DFT results

transition-state theory on rev-vdW-DF2//r2SCAN+rVV10 predicts that the reaction Mo(PhEt)2 → C16H19Mo* + H* (by C-H scission; Mo(PhEt)2 = bis(ethylbenzene)molybdenum) on wurtzite CoO(0001) with 5.7 bridging OH per nm² (a model of cobalt's native oxide) (1.40 nm² cell, gas at 10 Pa) (remark: this method missed its lab check on sticking probabilities; a lower path may exist; a spin crossing wasn't calculated; a structure isn't fully relaxed; the product can fall back, so it assumes a further step that takes 1 s; this method nearly closes the oxide's gap; with estimated vibrations) has a log10 of the net rate per site in s⁻¹, ignoring competing reactions (150 °C) of -19.1, a log10 of the net rate per site in s⁻¹, ignoring competing reactions (250 °C) of -18.1, a log10 of the net rate per site in s⁻¹, ignoring competing reactions (350 °C) of -17.4 and a log10 of the net rate per site in s⁻¹, ignoring competing reactions (450 °C) of -16.9.
transition-state theory on HSE06-D3(BJ)//r2SCAN+rVV10 predicts that the reaction Cl* + Hf(OtBu)4 → OtBu* + HfCl(OtBu)3 (Hf(OtBu)4 = tetrakis(tert-butoxo)hafnium) on chlorinated m-HfO2(-111) (2.3 terminal Cl/nm², 6.9 bridging Cl/nm²) (in-plane cell area 1.31 nm², pressure of the gas 10 Pa) (remark: r2SCAN+rVV10 missed its lab check on sticking probabilities; a higher saddle may lie on the way; crowded by its periodic images; includes the strain of a crowded layer) has a log10 of the net rate per site in s⁻¹, ignoring competing reactions (150 °C) of -23.0, a log10 of the net rate per site in s⁻¹, ignoring competing reactions (250 °C) of -19.9, a log10 of the net rate per site in s⁻¹, ignoring competing reactions (350 °C) of -17.7 and a log10 of the net rate per site in s⁻¹, ignoring competing reactions (450 °C) of -16.2.
transition-state theory on r2SCAN+rVV10 gives the reaction C4H9S* + H2O → BuSH + OH* at a full inhibitor layer of butanethiol (bound by BuSH → C4H9S* + ½ H2; 6.1 per nm²) on pristine W(110) (in-plane cell area 1.48 nm², pressure of the gas 10 Pa) (remark: this method missed its lab check on layers' densities and losses; includes a rearrangement of the surface; the loss may only thin the layer) a log10 of the net rate per site in s⁻¹, ignoring competing reactions (150 °C) of -9.7, a log10 of the net rate per site in s⁻¹, ignoring competing reactions (250 °C) of -6.6, a log10 of the net rate per site in s⁻¹, ignoring competing reactions (350 °C) of -4.5 and a log10 of the net rate per site in s⁻¹, ignoring competing reactions (450 °C) of -3.1.
transition-state theory on HSE06-D3(BJ)//r2SCAN+rVV10 predicts that the reaction [C4H9S]* + Ru(tmm)(CO)3 → [C4H9S]Ru(tmm)(CO)2* + CO (Ru(tmm)(CO)3 = tricarbonyl(trimethylenemethane)ruthenium) at a full inhibitor layer of butanethiol (bound by BuSH + NH2* → C4H9S* + NH3; 3.4 per nm²) on Si(100)-(2×1), with one NH2 and one H on each dimer, and every NH2 on the same side of the row (1.18 nm² cell, gas at 10 Pa) (remark: not checked against measurements; a spectator ligand has slipped on or left its metal; an unconfirmed saddle; with estimated vibrations) has a log10 of the net rate per site in s⁻¹, ignoring competing reactions (150 °C) of -21.1, a log10 of the net rate per site in s⁻¹, ignoring competing reactions (250 °C) of -17.1 and a log10 of the net rate per site in s⁻¹, ignoring competing reactions (350 °C) of -14.3.
transition-state theory on HSE06-D3(BJ)//r2SCAN+rVV10 predicts that the reaction O-H* + Ru(tmm)(CO)3 → O-Ru(CO)3(tmm·H)* (Ru(tmm)(CO)3 = tricarbonyl(trimethylenemethane)ruthenium) at a full inhibitor layer of (dimethylamino)dimethyl(octyl)silane (bound by SiMe2(nOct)(NMe2) + H* → SiC10H23* + C2H7N; 2.8 per nm²), less one molecule per cell, on a-SiO2 with a surface OH coverage of 4.1 per nm² (in-plane cell area 1.45 nm², pressure of the gas 10 Pa) (remark: not checked against measurements; one patch of a glass that a learned potential made; the product can fall back, so it assumes a further step that takes 1 s; the reference layer relaxed to a lower form; the slab has a lower form; with estimated vibrations) has a log10 of the net rate per site in s⁻¹, ignoring competing reactions (150 °C) of -14.1, a log10 of the net rate per site in s⁻¹, ignoring competing reactions (250 °C) of -12.2 and a log10 of the net rate per site in s⁻¹, ignoring competing reactions (350 °C) of -12.3.
transition-state theory on rev-vdW-DF2//r2SCAN+rVV10 gives the reaction [C2H5S]* + Mo(CO)6 → [C2H5S]Mo(CO)5* + CO at a full inhibitor layer of ethanethiol (bound by EtSH → C2H5S* + ½ H2; 5.9 per nm²), less one molecule per cell, on pristine Mo(110) (in-plane cell area 1.54 nm², pressure of the gas 10 Pa) (remark: not checked against measurements; from a constrained structure, not a true saddle; the separated products may be too high; with estimated vibrations) a log10 of the net rate per site in s⁻¹, ignoring competing reactions (150 °C) of -15.0, a log10 of the net rate per site in s⁻¹, ignoring competing reactions (250 °C) of -12.8 and a log10 of the net rate per site in s⁻¹, ignoring competing reactions (350 °C) of -11.3.
transition-state theory on optB88-vdW//r2SCAN+rVV10 predicts that the reaction [CHO2]* + Ru(tmm)(CO)3 → [CHO2]Ru(tmm)(CO)2* + CO (Ru(tmm)(CO)3 = tricarbonyl(trimethylenemethane)ruthenium) at a full inhibitor layer of HCOOH (bound by HCOOH → CHO2* + ½ H2; 6.7 per nm²), less one molecule per cell, on bare Cu(111) (1.48 nm² cell, gas at 10 Pa) (remark: not checked against measurements; with estimated vibrations) has a log10 of the net rate per site in s⁻¹, ignoring competing reactions (150 °C) of -10.0, a log10 of the net rate per site in s⁻¹, ignoring competing reactions (250 °C) of -8.3 and a log10 of the net rate per site in s⁻¹, ignoring competing reactions (350 °C) of -7.1.
transition-state theory on rev-vdW-DF2//r2SCAN+rVV10 predicts that the reaction O-[C5H10F3Si]* + MoO2Cl2 → O-MoO2Cl* + [C5H10F3Si]Cl at a full inhibitor layer of (dimethylamino)dimethyl(3,3,3-trifluoropropyl)silane (bound by SiMe2(C2H4CF3)(NMe2) + H* → SiC5H10F3* + C2H7N; 1.8 per nm²), less one molecule per cell, on a-Al2O3 with a surface OH coverage of 7.2 per nm² (in-plane cell area 1.11 nm², pressure of the gas 10 Pa) (remark: not checked against measurements; one patch of a glass that a learned potential made; the slab has a lower form; with estimated vibrations) has a log10 of the net rate per site in s⁻¹, ignoring competing reactions (250 °C) of -3.5, a log10 of the net rate per site in s⁻¹, ignoring competing reactions (400 °C) of -2.8 and a log10 of the net rate per site in s⁻¹, ignoring competing reactions (550 °C) of -2.4.
transition-state theory on r2SCAN+rVV10 gives the reaction [C2H5O]* + MoF6 → F* + [C2H5O]MoF5 at a full inhibitor layer of ethanol (bound by EtOH → C2H5O* + ½ H2; 6.7 per nm²) on pristine TiN(100) (in-plane cell area 1.78 nm², pressure of the gas 10 Pa) (remark: not checked against measurements; each molecule is taken to wait as the bound ion; from a constrained structure, not a true saddle; its electronic state is in doubt; other bonds change too; the adsorbed precursor is ionized, so this holds only at about one per cell; the top may be a constrained point on the way into the layer; with estimated vibrations) a log10 of the net rate per site in s⁻¹, ignoring competing reactions (250 °C) of 1.2.
transition-state theory on optB88-vdW//r2SCAN+rVV10 gives the reaction Co(CO)3(NO) → Co(CO)3(NO)* (between the inhibitors) at a full inhibitor layer of (dimethylamino)trimethylsilane (bound by SiMe3(NMe2) → SiC5H14N* + ½ H2; 1.9 per nm²) on pristine Ru(0001) (in-plane cell area 1.57 nm², pressure of the gas 10 Pa) (remark: not checked against measurements; from a constrained structure, not a true saddle; the inhibitors move aside, over an unknown barrier; the top may be a constrained point on the way into the layer; with estimated vibrations) a log10 of the net rate per site in s⁻¹, ignoring competing reactions (150 °C) of -4.4, a log10 of the net rate per site in s⁻¹, ignoring competing reactions (250 °C) of -3.7 and a log10 of the net rate per site in s⁻¹, ignoring competing reactions (350 °C) of -3.2.
transition-state theory on ωB97M-V//r2SCAN+rVV10 predicts that the reaction O-H* + Ru(C6H6)(chd) → O-Ru(C6H6)(chd·H)* (Ru(C6H6)(chd) = (benzene)(1,3-cyclohexadiene)ruthenium) on hydroxylated m-ZrO2(-111), bridging OH coverage 4.5 nm⁻² (in-plane cell area 1.33 nm², pressure of the gas 10 Pa) (remark: r2SCAN+rVV10 missed its lab check on sticking probabilities; a lower path may exist; the product can fall back, so it assumes a further step that takes 1 s; the saddle may be that of another motion; with estimated vibrations) has a log10 of the net rate per site in s⁻¹, ignoring competing reactions (150 °C) of -15.0, a log10 of the net rate per site in s⁻¹, ignoring competing reactions (250 °C) of -15.0, a log10 of the net rate per site in s⁻¹, ignoring competing reactions (350 °C) of -15.1 and a log10 of the net rate per site in s⁻¹, ignoring competing reactions (450 °C) of -15.1.
transition-state theory on r2SCAN+rVV10 predicts that the reaction Mo(NMe2)3* + H2 → MoH(NMe2)2* + HNMe2 on disordered RuO2 layer on Ru(0001), with 3.8 OH per nm² (a model of ruthenium's native oxide), carrying the product of O-H* + Mo(NMe2)4 → O-Mo(NMe2)3* + HNMe2 (in-plane cell area 1.57 nm², pressure of the gas 10 Pa) (remark: not checked against measurements; one patch of a glass that a learned potential made; the precursor's own reaction is doubtful) has a log10 of the net rate per site in s⁻¹, ignoring competing reactions (150 °C) of -18.0, a log10 of the net rate per site in s⁻¹, ignoring competing reactions (250 °C) of -14.1, a log10 of the net rate per site in s⁻¹, ignoring competing reactions (350 °C) of -11.4 and a log10 of the net rate per site in s⁻¹, ignoring competing reactions (450 °C) of -9.4.
transition-state theory on r2SCAN+rVV10 predicts that the reaction Ru(EtCp)2 → C14H17Ru* + H* (by C-H scission; Ru(EtCp)2 = bis(ethylcyclopentadienyl)ruthenium) on bare Ta(110) (1.23 nm² cell, gas at 10 Pa) (remark: this method missed its lab check on sticking probabilities; assumes that the H is carried off; the adsorbed molecule has a nearly broken bond; with estimated vibrations) has a log10 of the net rate per site in s⁻¹, ignoring competing reactions (150 °C) of 3.5, a log10 of the net rate per site in s⁻¹, ignoring competing reactions (250 °C) of 4.1, a log10 of the net rate per site in s⁻¹, ignoring competing reactions (350 °C) of 4.1 and a log10 of the net rate per site in s⁻¹, ignoring competing reactions (450 °C) of 4.1.
transition-state theory on HSE06-D3(BJ)//r2SCAN+rVV10 gives the reaction O-H* + HfCp(NMe2)3 → O-Hf(NMe2)3* + CpH (HfCp(NMe2)3 = (cyclopentadienyl)tris(dimethylamido)hafnium) on a-InGaZnO4 with a surface OH coverage of 6.9 per nm² (in-plane cell area 1.16 nm², pressure of the gas 10 Pa) (remark: r2SCAN+rVV10 missed its lab check on sticking probabilities; a higher saddle may lie on the way; crowded by its periodic images; one patch of a glass that a learned potential made; the slab has a lower form) a log10 of the net rate per site in s⁻¹, ignoring competing reactions (150 °C) of 3.3, a log10 of the net rate per site in s⁻¹, ignoring competing reactions (250 °C) of 4.1, a log10 of the net rate per site in s⁻¹, ignoring competing reactions (350 °C) of 4.0 and a log10 of the net rate per site in s⁻¹, ignoring competing reactions (450 °C) of 4.0.
transition-state theory on r2SCAN+rVV10 predicts that the reaction Mo(PhEt)* + H2 → MoH(PhEt·H)* on amorphous WO3 with 4.1 OH per nm² (a model of tungsten's native oxide), carrying the product of Mo(PhEt)2 → Mo(PhEt)* + PhEt (1.46 nm² cell, gas at 10 Pa) (remark: not checked against measurements; a higher saddle may lie on the way; a lower path may exist; one patch of a glass that a learned potential made; the precursor's own reaction is doubtful; the product can fall back, so it assumes a further step that takes 1 s; with estimated vibrations) has a log10 of the net rate per site in s⁻¹, ignoring competing reactions (150 °C) of -12.8, a log10 of the net rate per site in s⁻¹, ignoring competing reactions (250 °C) of -12.3, a log10 of the net rate per site in s⁻¹, ignoring competing reactions (350 °C) of -11.9 and a log10 of the net rate per site in s⁻¹, ignoring competing reactions (450 °C) of -11.7.
transition-state theory on optB88-vdW//r2SCAN+rVV10 predicts that the reaction NH2* + OctPO3H2 → C8H18O3P* + NH3 (OctPO3H2 = octylphosphonic acid) on NH2/NH-terminated amorphous Si3N4 (4.3 NH2/nm², 4.3 NH/nm²) (in-plane cell area 2.33 nm², pressure of the gas 10 Pa) (remark: r2SCAN+rVV10 missed its lab check on sticking probabilities; its edge-sharing tetrahedra may be unusually reactive; one patch of a glass that a learned potential made; other bonds change too; the slab has a lower form) has a log10 of the net rate per site in s⁻¹, ignoring competing reactions (150 °C) of 3.3, a log10 of the net rate per site in s⁻¹, ignoring competing reactions (250 °C) of 4.1, a log10 of the net rate per site in s⁻¹, ignoring competing reactions (350 °C) of 4.0 and a log10 of the net rate per site in s⁻¹, ignoring competing reactions (450 °C) of 3.0.
transition-state theory on optB88-vdW//r2SCAN+rVV10 predicts that the reaction MoOCl3* + H2 → MoHCl3(OH)* on AlN(0001), with NH2 on three in four of the top Al atoms and NH3 on the rest, carrying the product of N-H* + MoOCl4 → N-MoOCl3* + HCl (1.00 nm² cell, gas at 10 Pa) (remark: not checked against measurements; the polar slab has an unscreened field; the precursor's own reaction is doubtful; the product can fall back, so it assumes a further step that takes 1 s; with estimated vibrations) has a log10 of the net rate per site in s⁻¹, ignoring competing reactions (150 °C) of -19.6, a log10 of the net rate per site in s⁻¹, ignoring competing reactions (250 °C) of -17.5, a log10 of the net rate per site in s⁻¹, ignoring competing reactions (350 °C) of -16.5 and a log10 of the net rate per site in s⁻¹, ignoring competing reactions (450 °C) of -15.8.
transition-state theory on rev-vdW-DF2//r2SCAN+rVV10 gives the reaction HfCl4 → HfCl4* (between the inhibitors) at a full inhibitor layer of 3-hexyne (bound by hexyne + H* → C6H11*; 2.8 per nm²) on Cu native-oxide surrogate, Cu2O(100) with 5.6 bridging OH per square nanometer (in-plane cell area 1.43 nm², pressure of the gas 10 Pa) (remark: not checked against measurements; a lower path may exist; from a constrained structure, not a true saddle; the top may be a constrained point on the way into the layer; with estimated vibrations) a log10 of the net rate per site in s⁻¹, ignoring competing reactions (150 °C) of -3.4, a log10 of the net rate per site in s⁻¹, ignoring competing reactions (250 °C) of -2.9 and a log10 of the net rate per site in s⁻¹, ignoring competing reactions (350 °C) of -3.2.
transition-state theory on r2SCAN+rVV10 gives the reaction O-H* + HfCp(NMe2)3 → O-Hf(NMe2)3* + CpH (with further changes of bonds; HfCp(NMe2)3 = (cyclopentadienyl)tris(dimethylamido)hafnium) on hydroxylated rutile SnO2 (110) slab with 4.7 terminal OH/nm² and 4.7 bridging OH/nm² (in-plane cell area 1.29 nm², pressure of the gas 10 Pa) (remark: this method missed its lab check on sticking probabilities; a higher saddle may lie on the way; a lower path may exist; an electron probably moves on adsorption; other bonds change too; sensitive to the slab's thickness; with estimated vibrations) a log10 of the net rate per site in s⁻¹, ignoring competing reactions (150 °C) of -6.6, a log10 of the net rate per site in s⁻¹, ignoring competing reactions (250 °C) of -6.2, a log10 of the net rate per site in s⁻¹, ignoring competing reactions (350 °C) of -5.9 and a log10 of the net rate per site in s⁻¹, ignoring competing reactions (450 °C) of -5.6.
transition-state theory on HSE06-D3(BJ)//r2SCAN+rVV10 gives the reaction MoH(C5H5)2* + H2 → MoH2(C5H5)* + CpH on amorphous TiO2 with 4.1 OH per nm², carrying the product of O-H* + MoCp2H2 → O-MoH(C5H5)2* + H2 (1.46 nm² cell, gas at 10 Pa) (remark: not checked against measurements; a lower path may exist; one patch of a glass that a learned potential made; the adsorbed and transition states count from slightly different forms of the surface; the reference surface relaxed to a lower form; the surface rearranged as it relaxed; with estimated vibrations) a log10 of the net rate per site in s⁻¹, ignoring competing reactions (150 °C) of -16.2, a log10 of the net rate per site in s⁻¹, ignoring competing reactions (250 °C) of -12.7, a log10 of the net rate per site in s⁻¹, ignoring competing reactions (350 °C) of -10.3 and a log10 of the net rate per site in s⁻¹, ignoring competing reactions (450 °C) of -8.5.
transition-state theory on optB88-vdW//r2SCAN+rVV10 gives the reaction Ge-H* + MoF6 → Ge-MoF5* + HF on H-terminated Si0.5Ge0.5(100)-(2×1) (one H per dimer atom) (in-plane cell area 1.22 nm², pressure of the gas 10 Pa) (remark: r2SCAN+rVV10 missed its lab check on sticking probabilities; a higher saddle may lie on the way; an electron probably moves on adsorption; one random arrangement of the alloy; the path was followed in a higher electronic state; with estimated vibrations) a log10 of the net rate per site in s⁻¹, ignoring competing reactions (150 °C) of -9.2, a log10 of the net rate per site in s⁻¹, ignoring competing reactions (250 °C) of -7.5, a log10 of the net rate per site in s⁻¹, ignoring competing reactions (350 °C) of -6.2 and a log10 of the net rate per site in s⁻¹, ignoring competing reactions (450 °C) of -5.3.
transition-state theory on HSE06-D3(BJ)//r2SCAN+rVV10 predicts that the reaction Ru(tmm)(CO)3 → Ru(tmm)(CO)2* + CO (Ru(tmm)(CO)3 = tricarbonyl(trimethylenemethane)ruthenium) at a full inhibitor layer of bis(dimethylamino)dimethylsilane (bound by SiMe2(NMe2)2 + H* → SiC4H12N* + C2H7N; 2.0 per nm²), less one molecule per cell, on native oxide of molybdenum, modeled as amorphous MoO3 with 4.1 OH per nm² (in-plane cell area 1.46 nm², pressure of the gas 10 Pa) (remark: not checked against measurements; an unconfirmed saddle; one patch of a glass that a learned potential made; with estimated vibrations) has a log10 of the net rate per site in s⁻¹, ignoring competing reactions (150 °C) of -13.5, a log10 of the net rate per site in s⁻¹, ignoring competing reactions (250 °C) of -10.9 and a log10 of the net rate per site in s⁻¹, ignoring competing reactions (350 °C) of -9.1.
transition-state theory on rev-vdW-DF2//r2SCAN+rVV10 predicts that the reaction Hf(NMe2)4 → C8H23HfN4* + H* (by C-H scission; Hf(NMe2)4 = tetrakis(dimethylamido)hafnium) at a full inhibitor layer of butylphosphonic acid (bound by BuPO3H2 → PC4H10O3* + H*; 3.8 per nm²) on clean (001) surface of C54-type TiSi2 (in-plane cell area 1.57 nm², pressure of the gas 10 Pa) (remark: not checked against measurements; an unconfirmed saddle; assumes that the H is carried off; the slab has a lower form; with estimated vibrations) has a log10 of the net rate per site in s⁻¹, ignoring competing reactions (150 °C) of -18.6, a log10 of the net rate per site in s⁻¹, ignoring competing reactions (250 °C) of -16.5 and a log10 of the net rate per site in s⁻¹, ignoring competing reactions (350 °C) of -15.0.